cubic NaPtH3 (Pm-3m) by DFT-r2SCAN → logarithmic moment ω_log of the Eliashberg spectral function at the r2SCAN level 99.8 meV, twice the first moment of the Eliashberg function α²F(ω) in r2SCAN 4697 meV²